Ca5Ag2Ga (I4/mcm)
functional: DFT (r2SCAN)
bulk modulus: 33 GPa

Y2Mo3Si4 (P21/c)
functional: DFT (r2SCAN)
bulk modulus: 164 GPa

MgSb2F12 (P-1)
functional: r2SCAN+rVV10
bulk modulus: 27 GPa

SrMg2ZnSi (I4mm)
functional: DFT (r2SCAN)
bulk modulus: 49 GPa

La6InSb2Te3 (C2/m)
functional: r2SCAN+rVV10
bulk modulus: 55 GPa

LaYRu2Sn2 (Cm)
functional: DFT (r2SCAN)
bulk modulus: 78 GPa

CoMn5S8 (F-43m)
functional: DFT (r2SCAN)
bulk modulus: 72 GPa

NaGaPH (P3m1)
functional: DFT (r2SCAN)
bulk modulus: 41 GPa